DFT results

[DFT-r2SCAN] TiFe6Ge6 (P6/mmm), Ge-site Si (site 1 of 3), dopant: Si, 16.7%: D(E) averaged from about 0.4 eV below to about 0.4 eV above EF = 0.470 states/eV per atom, electron spin polarization in an energy window around EF = -16.48 %, net spin magnetic moment per cell = 14.17 μB, maximum local spin moment = 2.419 μB
[optB88-vdW] ordered Hf0.5Ti0.5N (P-6m2), Ti-site W, 1/9 substitution: D(E) averaged from about 0.4 eV below to about 0.4 eV above EF = 0.308 states/eV per atom
[MS2] ordered Si0.5Ge0.25Sn0.25 (P3m1): D(E) averaged from about 0.4 eV below to about 0.4 eV above EF = 0.034 states/eV per atom
[DFT-r2SCAN] Nb2C (P-3m1), under -1% of biaxial strain in the (0001) plane: D(E) averaged from about 0.4 eV below to about 0.4 eV above EF = 0.392 states/eV per atom
[rev-vdW-DF2] WSiC2 (P3m1), P substituting for C (next to 4 Si), 1 in 16: D(E) averaged from about 0.4 eV below to about 0.4 eV above EF = 0.313 states/eV per atom
[TPSS] Zr3VC4 (Pm-3m): D(E) averaged from about 0.4 eV below to about 0.4 eV above EF = 0.380 states/eV per atom
[DFT-PBE] Lu2FeAl3 (R-3m), neutral Al vacancy, 24-atom simulation cell: D(E) averaged from about 0.4 eV below to about 0.4 eV above EF = 0.819 states/eV per atom, electron spin polarization in an energy window around EF = -20.83 %, net spin magnetic moment per cell = 7.273 μB, maximum local spin moment = 2.059 μB
[DFT-PBE] Ti3Mo5N8 (Pmm2): D(E) averaged from about 0.4 eV below to about 0.4 eV above EF = 0.329 states/eV per atom
[PBE+D3(BJ)] NbWS3Se (P3m1), neutral S vacancy (site 3 of 3), 24-atom simulation cell: D(E) averaged from about 0.4 eV below to about 0.4 eV above EF = 0.295 states/eV per atom
[DFT (LDA)] TaWMo2S8 (Pmm2): D(E) averaged from about 0.4 eV below to about 0.4 eV above EF = 0.280 states/eV per atom
[SCAN] NbMo3S5Se3 (P3m1), neutral antisite Se on the S sublattice (site 3 of 5), 36-atom simulation cell: D(E) averaged from about 0.4 eV below to about 0.4 eV above EF = 0.191 states/eV per atom
[DFT-r2SCAN] AgCuAl2 (Pmm2): D(E) averaged from about 0.4 eV below to about 0.4 eV above EF = 0.235 states/eV per atom
[DFT (LDA)] ZrVS4 (P-6m2), under +1% of biaxial strain in the (0001) plane: D(E) averaged from about 0.4 eV below to about 0.4 eV above EF = 0.504 states/eV per atom, electron spin polarization in an energy window around EF = -12.57 %, maximum local spin moment = 0.619 μB
[DFT-PBE] δ3-molybdenum mononitride, N-site B (site 2 of 2), 1/16 substitution: D(E) averaged from about 0.4 eV below to about 0.4 eV above EF = 0.461 states/eV per atom
[DFT-r2SCAN] tantalum monoarsenide (TaAs) (P-6m2), with +1.5% equibiaxial strain applied parallel to (0001): D(E) averaged from about 0.4 eV below to about 0.4 eV above EF = 0.179 states/eV per atom
[DFT-PBE] C15 HfZn2, neutral Zn vacancy, 24-atom simulation cell (remark: doubtful): D(E) averaged from about 0.4 eV below to about 0.4 eV above EF = 0.942 states/eV per atom
[DFT-PBE] CaZn2AsBi (P3m1), neutral native Bi interstitial, 30-atom simulation cell: D(E) averaged from about 0.4 eV below to about 0.4 eV above EF = 0.173 states/eV per atom
[DFT-r2SCAN] VMo3N4 (P-3m1): D(E) averaged from about 0.4 eV below to about 0.4 eV above EF = 0.413 states/eV per atom
[DFT-PBE] SrCa5 (C2/m): D(E) averaged from about 0.4 eV below to about 0.4 eV above EF = 1.211 states/eV per atom
[DFT-PBE] Hf4TiCrN6 (Cmmm): D(E) averaged from about 0.4 eV below to about 0.4 eV above EF = 0.342 states/eV per atom, electron spin polarization in an energy window around EF = 4.59 %, maximum local spin moment = 2.694 μB, ΔE_mix vs. I4/mmm Hf2TiN3 and I4/mmm Hf2CrN3 = 3.233 meV atom⁻¹
[DFT-PBE] ordered Hf0.5Zr0.5C (R-3m), C-site F, dopant: F, 12.5%: D(E) averaged from about 0.4 eV below to about 0.4 eV above EF = 0.248 states/eV per atom
[DFT-PBE] elemental iron (Fe) (Fm-3m) (remark: doubtful): D(E) averaged from about 0.4 eV below to about 0.4 eV above EF = 1.651 states/eV per atom
[DFT-PBEsol] Mg2WB6 (P6/mmm), Zn substituting for Mg, 1 in 8: D(E) averaged from about 0.4 eV below to about 0.4 eV above EF = 0.225 states/eV per atom
[DFT-PBEsol] NbVN2 (Pmm2), Nb-site Sb, dopant: Sb, 25% (remark: doubtful: the average over energy may be far from the value at the Fermi level itself, and can even change the other way): D(E) averaged from about 0.4 eV below to about 0.4 eV above EF = 0.213 states/eV per atom